Simulation summary

HSE06+D3(BJ) predicts that C12H12Br2Cl2AuN2 (P-1) (ε = +2.4% along [100], all other strain components zero) has a theoretical band-gap energy of 0.0 eV.